Computed values

GGA-PBEsol run on wurtzite gallium(III) nitride, point defect Mo(Ga), charge +1, 2 unpaired electrons (remark: from a small supercell, whose images affect the defect strongly) finished: radial distance R of the 3 nearest N atoms from Mo = 1.97 angstrom, k_stretch(Mo–N) for the 3 nearest N atoms = 11.9 eV/Å², d(Mo–N) for the 4th nearest N atom = 2.01 angstrom, bond-stretching force constant k between Mo and its 4th closest N atom = 10.2 eV/Å²
r²SCAN run on w-aluminum nitride, point defect Mo(Al), charge +3 finished: radial distance R of the 3 nearest N atoms from Mo = 1.87 angstrom, k_stretch(Mo–N) for the 3 nearest N atoms = 21.0 eV/Å², d(Mo–N) for the 4th nearest N atom = 1.87 angstrom, bond-stretching force constant k between Mo and its 4th closest N atom = 19.4 eV/Å²